DFT results

Within PET-OMat-S (machine-learned potential), tetragonal Ga₂SiSe in I4̄2d, #122 is found to have an energy of formation of -0.25 eV/atom.
monoclinic ZnCaBaNSb in P2₁/m, #11 was studied in optB88-vdW (remark: doubtful: it includes the strain energy of another functional's geometry), where its energy of formation equals -0.90 eV/atom.
monoclinic NbAl₂KO₆ in C2/c, #15 was studied in MACE-MPA-0+D3(BJ) (machine-learned potential), where its energy of formation equals -2.82 eV/atom.
Within HSE06, cubic ZrCaF₆ in Fm3̄m, #225 is found to have an energy of formation of -4.03 eV/atom.
Within PBEsol, tetragonal Al₄GaAg₃Sr₂ in P4̄m2, #115 is found to have an energy of formation of -0.30 eV/atom.
trigonal Zr₄CSb₂As in P3̄m1, #164 was studied in HSE06 (remark: doubtful: it includes the strain energy of another functional's geometry), where its energy of formation equals -0.96 eV/atom.
Within r2SCAN, hexagonal In₃PdCa₃Ge₂ in P6̄2m, #189 is found to have an energy of formation of -0.71 eV/atom.
Within BEEF-vdW, Ti4Ni2O in Fd-3m (remark: doubtful: it includes the strain energy of another functional's geometry) is found to have an energy of formation of -1.04 eV/atom.
tetragonal NiFr₂H₄ in I4/mmm, #139 was studied in r2SCAN, where its energy of formation equals -0.21 eV/atom.
monoclinic Zr₄Te₃Se in Pm, #6 was studied in HSE06, where its energy of formation equals -1.13 eV/atom.
A sheet of monoclinic Sn₄Ge₄Se₅Te₃ in Pm, #6 (1 monolayer) was studied in LDA (remark: doubtful: it includes the strain energy of another functional's geometry), where its energy of formation equals -0.18 eV/atom.
Mg5CdHg2Se8 in Cm was studied in r2SCAN, where its energy of formation equals -1.07 eV/atom.